DFT results

With PW91, we obtain for a N dopant on an O site (N$_{\mathrm{O}}$) in rokühnite (H$_{4}$FeO$_{2}$Cl$_{2}$) (25% N) a total spin moment m$_{s}$ of the cell of 9 μB and a maximum site-projected spin moment of 3.687 μB.